Rb4ClBr3 in Pm-3m / DFT-r2SCAN / lowest optical phonon at the zone centre (negative if imaginary) 32.24 cm⁻¹
LuSe4Ta in P2/c, No. 13, -3% [010] uniaxial strain / DFT-HSE06 / lowest optical phonon at the zone centre (negative if imaginary) 50.55 cm⁻¹
Y4AgZn in P4/mmm / DFT-r2SCAN / lowest optical phonon at the zone centre (negative if imaginary) 55.80 cm⁻¹
HgMg3Te4 in P-43m, No. 215, +3% strain along the [001] axis, no transverse cell relaxation / DFT-r2SCAN / lowest optical phonon at the zone centre (negative if imaginary) 35.47 cm⁻¹
Au2Si2Y in I4/mmm, No. 139 / DFT-HSE06 / lowest optical phonon at the zone centre (negative if imaginary) 51.26 cm⁻¹
S3SiTl in P-31m, No. 162 / PET-OMat-S+D3(BJ) (machine-learned potential) / lowest optical phonon at the zone centre (negative if imaginary) 18.84 cm⁻¹
CdSe3TeZn3 in P3m1, No. 156 / SevenNet-0 (machine-learned potential) / lowest optical phonon at the zone centre (negative if imaginary) 21.75 cm⁻¹
gray As / r²SCAN+D3(BJ) / lowest optical phonon at the zone centre (negative if imaginary) 188.0 cm⁻¹
C2Hf2NNb in I4mm, No. 107 / DFT-PBEsol / lowest optical phonon at the zone centre (negative if imaginary) 134.3 cm⁻¹ / resistivity from phonons at 300 K (in the basal plane) 18.24 μΩ cm / resistivity from phonons at 300 K (along c) 32.27 μΩ cm / electron-phonon coupling constant λ 0.590 / electrons' mean free path at 300 K 5.374 nm
Ag2GeSe2Te2Zn in C2, No. 5 / DFT-r2SCAN / lowest optical phonon at the zone centre (negative if imaginary) 35.05 cm⁻¹
C4HfMoSi2 in P3m1, No. 156, -1% biaxial strain parallel to (0001) / SevenNet-l3i5 (machine-learned potential) / lowest optical phonon at the zone centre (negative if imaginary) 54.52 cm⁻¹
Be2CdHgSe4 in I-4, No. 82 / PET-OMat-S+D3(BJ) (machine-learned potential) / lowest optical phonon at the zone centre (negative if imaginary) 48.44 cm⁻¹ / mean lattice thermal conductivity at 300 K 3.070 W/(m K) / lattice thermal conductivity across the c axis at 300 K 3.319 W/(m K) / lattice thermal conductivity along the c axis at 300 K 2.571 W/(m K) / mean lattice thermal conductivity at 300 K with a single isotope of each element 3.117 W/(m K)
InRu3Ti2 in P4/mmm, No. 123 / DFT-HSE06 / lowest optical phonon at the zone centre (negative if imaginary) 112.2 cm⁻¹
Au2CaGa2Sc in P-3m1, No. 164, at 2 GPa / DFT-PBEsol / lowest optical phonon at the zone centre (negative if imaginary) 69.96 cm⁻¹
AgI3 in R-3m / DFT-r2SCAN / lowest optical phonon at the zone centre (negative if imaginary) 32.82 cm⁻¹
AsIn6P5 in C222, No. 21 / DFT-r2SCAN / lowest optical phonon at the zone centre (negative if imaginary) 60.68 cm⁻¹ / mean lattice thermal conductivity at 300 K 41.04 W/(m K) / mean lattice thermal conductivity at 300 K with a single isotope of each element 41.25 W/(m K)
SrAg4Sb2 in R-3m, +2% uniaxial strain along [11-20] / PET-OMat-S (machine-learned potential) / lowest optical phonon at the zone centre (negative if imaginary) 38.13 cm⁻¹
CuNiSn4 in P4/mmm, No. 123, +1.2% shear, axes [110] and [001] / DFT-PBEsol / lowest optical phonon at the zone centre (negative if imaginary) 61.15 cm⁻¹
Ag2BrCs3 in P4/mmm, No. 123 / rev-vdW-DF2 / lowest optical phonon at the zone centre (negative if imaginary) 27.84 cm⁻¹
Ir3MoRu3Ti in P4mm, No. 99 / DFT-PBEsol / lowest optical phonon at the zone centre (negative if imaginary) 116.5 cm⁻¹ / resistivity from phonons at 300 K (in the basal plane) 15.24 μΩ cm / resistivity from phonons at 300 K (along c) 24.47 μΩ cm / electron-phonon coupling constant λ 0.509 / electrons' mean free path at 300 K 5.670 nm
Sn2GePb5 in Pm, +1.5% biaxial strain in the (001) plane / DFT-r2SCAN / lowest optical phonon at the zone centre (negative if imaginary) 13.95 cm⁻¹
AsLaNZn in R3m, No. 160 / DFT-PBEsol / lowest optical phonon at the zone centre (negative if imaginary) 85.45 cm⁻¹ / resistivity from phonons at 300 K (in the basal plane) 62.99 μΩ cm / resistivity from phonons at 300 K (along c) 94.32 μΩ cm / electron-phonon coupling constant λ 0.620 / electrons' mean free path at 300 K 2.762 nm
MnCo2Ga3 in P4/mmm, -3.6% biaxial strain in the (110) plane / PET-OMat-S (machine-learned potential) / lowest optical phonon at the zone centre (negative if imaginary) 94.69 cm⁻¹
As2Be2LiNa in P-3m1, No. 164 / PET-OMAD-S (machine-learned potential) / lowest optical phonon at the zone centre (negative if imaginary) 80.34 cm⁻¹ / mean lattice thermal conductivity at 300 K 5.378 W/(m K) / lattice thermal conductivity across the c axis at 300 K 7.407 W/(m K) / lattice thermal conductivity along the c axis at 300 K 1.321 W/(m K) / mean lattice thermal conductivity at 300 K with a single isotope of each element 5.384 W/(m K)
VSe2 in Pbca / DFT-r2SCAN / lowest optical phonon at the zone centre (negative if imaginary) 51.17 cm⁻¹
SrZrPd2 in P4/mmm, -1.5% biaxial strain in the (001) plane, other dimensions held / DFT-PBEsol / lowest optical phonon at the zone centre (negative if imaginary) 71.61 cm⁻¹
Ga2Mg6Pt in P-62m, No. 189 / PET-OMat-S (machine-learned potential) / lowest optical phonon at the zone centre (negative if imaginary) 64.20 cm⁻¹
Sn4Si3C in P3m1, +2.25% biaxial strain in the (0001) plane, other dimensions held / DFT-HSE06 / lowest optical phonon at the zone centre (negative if imaginary) 49.23 cm⁻¹
CuGa3P2Se2 in P-4m2, No. 115 / DFT-r2SCAN / lowest optical phonon at the zone centre (negative if imaginary) 60.67 cm⁻¹ / mean lattice thermal conductivity at 300 K 11.02 W/(m K) / lattice thermal conductivity across the c axis at 300 K 12.94 W/(m K) / lattice thermal conductivity along the c axis at 300 K 7.173 W/(m K) / mean lattice thermal conductivity at 300 K with a single isotope of each element 11.24 W/(m K)
MgSe2Zn in R-3m, No. 166 / SevenNet-l3i5 (machine-learned potential) / lowest optical phonon at the zone centre (negative if imaginary) 41.76 cm⁻¹
InN2Y in I4_1/amd, No. 141 / DFT (LDA) / lowest optical phonon at the zone centre (negative if imaginary) 121.5 cm⁻¹
Ag8Al in I4/mmm, No. 139, -1.5% biaxial strain parallel to (110) / DFT-PBEsol / lowest optical phonon at the zone centre (negative if imaginary) 87.91 cm⁻¹